DFT results

| formula | symmetry | system | method | remark | result | measured |
|---|---|---|---|---|---|---|
| AgAsO3 | C2/m | - | r2SCAN meta-GGA | - | lowest zone-center optical phonon frequency (negative if imaginary) 53.43 1/cm | - |
| cubic Al2ScLa | Fm-3m, no. 225 | in the LaScZn2 lattice | HSE06 hybrid DFT | - | density of states within about 0.2 eV of the Fermi energy 0.299 states/eV per atom; average Fermi velocity 5.611 10⁵ m/s | - |
| orthorhombic SnSi3 | Pmma, no. 51 | uniaxial strain ε = -3% along [001] | GFN1-xTB (tight binding) | - | volume 24.1 Å³ per atom | - |
| AgSO4 | P-1 | +3% biaxial strain in the (010) plane, other dimensions held | DFT (PBEsol) | - | density of states within about 0.4 eV of the Fermi energy 0.314 states/eV per atom; E_strained − E_unstrained 4.072 meV/atom; mean biaxial stress (tension positive) 1.442 GPa | - |
| hexagonal Cu5Si | P-62m, no. 189 | - | HSE06 hybrid DFT | - | bulk modulus 137 GPa | - |
| rhombohedral ZnCuBa2 | R3m, no. 160 | - | SevenNet-l3i5 (machine-learned potential) | - | lowest zone-center optical phonon frequency (negative if imaginary) 41.80 1/cm | - |
| tetragonal Hg2GeSiAs4 | I-4, no. 82 | uniaxial strain ε = -1% along [001] | PET-OMat-S (machine-learned potential) | - | volume 25.8 Å³ per atom | - |
| monoclinic Al2In2N3P | Cm, no. 8 | uniaxial strain ε = +1.5% along [001] | DFT (PBEsol) | without LO-TO splitting | top zone-centre optical mode 667 1/cm | - |
| trigonal Lu2BaSe3 | P-3m1, no. 164 | - | r2SCAN meta-GGA | - | density of states within about 0.2 eV of the Fermi energy 0.418 states/eV per atom; Voigt–Reuss–Hill shear modulus 36.17 GPa; Young's modulus E in the Hill approximation 91.90 GPa; c11 111.5 GPa; c12 31.44 GPa; c13 54.94 GPa | - |
| cinnabar-type CdTe | - | +2.4% biaxial strain parallel to (10-10), zero out-of-plane strain | r²SCANh | - | calculated band gap 1.02 eV | unstrained CdTe (F-43m): band gap = 1.45 eV (298 K) |
| TaPd3 | I4/mmm | on the lattice of TaNi3 | r2SCAN meta-GGA | - | basal-plane ρe-ph at room temperature 4.234 μΩ cm; c-axis electron-phonon resistivity at room temperature 5.843 μΩ cm; λ 0.119; electron MFP at room temperature 29.79 nm | - |
| B1 SrO | - | +2.25% [001] uniaxial strain, lateral dimensions fixed | SCAN | - | E_strained − E_unstrained 5.472 meV/atom; σ_uniaxial (tensile > 0) 3.640 GPa | - |
| monoclinic AuAgY2S4 | Pm, no. 6 | - | r2SCAN meta-GGA | doubtful: the cell and its end members may not have kept one structure | ΔE_mix vs. P2/m YAgS2 and P2/m YAuS2 2.383 meV/atom | - |
| tetragonal Pd7V | I4/mmm, no. 139 | uniaxial strain ε = +2% along [110] | HSE06 hybrid DFT | - | lowest zone-center optical phonon frequency (negative if imaginary) 58.66 1/cm | - |
| Hf2CS | R-3m | - | DFT (PBEsol) | doubtful | c-axis Drude plasma frequency 1.734 eV; orientationally averaged ρλ figure of merit 20.76 10⁻¹⁶ Ω m²; ρ0λ along c 60.66 10⁻¹⁶ Ω m² | - |
| tetragonal RuNbVTa | P4mm, no. 99 | - | r2SCAN meta-GGA | - | density of states within about 0.2 eV of the Fermi energy 0.601 states/eV per atom; average Fermi velocity 4.357 10⁵ m/s | - |
| monoclinic NaICl2 | C2/c, no. 15 | -1% isotropic strain within the (001) plane | HSE06 hybrid DFT | - | lowest zone-center optical phonon frequency (negative if imaginary) 31.34 1/cm | - |
| rhombohedral MoLi2NaF6 | R-3, no. 148 | - | DFT-LDA | doubtful: it includes the strain energy of another functional's geometry | formation energy from the elements -2.89 eV/atom | - |
| orthorhombic Sc4LaP4As | Imm2, no. 44 | - | DFT (PBEsol) | - | formation energy from the elements -1.46 eV/atom | - |
| orthorhombic HfNa2Li2Te4 | C222, no. 21 | - | DFT (PBEsol) | - | volume 52.4 Å³ per atom | - |
| tetragonal MoCa2SeO8 | I-4, no. 82 | - | PBE0 | - | calculated band gap 6.10 eV | - |
| rhombohedral Zr3N2 | R-3c, no. 167 | - | HSE06 hybrid DFT | - | volume 14.3 Å³ per atom | - |
| YBi3S4Se2 | Pm | - | rVV10 | - | volume 27.7 Å³ per atom | - |
| tetragonal Ga2SbS4 | I4/m, no. 87 | +2.4% isotropic strain within the (001) plane | DFT (PBEsol) | - | lowest zone-center optical phonon frequency (negative if imaginary) -36.03 1/cm | - |
| trigonal ScLi3As2 | P-3m1, no. 164 | - | DFT (PBEsol) | - | c33 116.2 GPa; c44 51.81 GPa; VRH Poisson's ratio 0.177; vL (polycrystal) 5.753 km/s; speed of sound (shear waves, polycrystal) 3.604 km/s; Debye temperature from elastic constants 473.6 K | - |
| monoclinic Zn2As2O7 | C2/c, no. 15 | - | HISS+SOC | - | volume 12.4 Å³ per atom | - |
| BaZrSi2O7 | C2 | - | MACE-MPA-0 (machine-learned potential) | - | bulk modulus 131 GPa | - |
| tetragonal ScLu3S4F4 | I4mm, no. 107 | - | HSE06 hybrid DFT | - | highest Γ-point phonon frequency of the simulation cell 402.6 1/cm; ΔE_mix vs. P4/nmm ScSF and P4/nmm LuSF 10.89 meV/atom | - |
| cubic BiRhSe | P213, no. 198 | pressurized to 10 GPa | DFT (PBEsol) | - | volume 19.2 Å³ per atom | - |
| Ga2Se2Te | I41md | +1% uniaxial strain along [001] | DFT (PBEsol) | - | static dielectric constant 10.0 | - |
| tetragonal BiCo2Zr2Sb | P-4m2, no. 115 | (1,1) superlattice | r2SCAN meta-GGA | - | calculated band gap 1.16 eV | - |
| AlB2-type TiB2 | - | - | r2SCAN meta-GGA | - | formation energy from the elements -1.12 eV/atom | formation enthalpy = -328 kJ/mol (298 K, calorimetry) |